DFT (PBEsol) gives B1 SrO with 1 substitutional Mg on the Sr sublattice per 16-formula-unit supercell (zero applied stress) (remark: not checked against measurements) an energy relative to 0.937 rock-salt SrO + 0.063 rock-salt MgO of 86.8 meV per formula unit.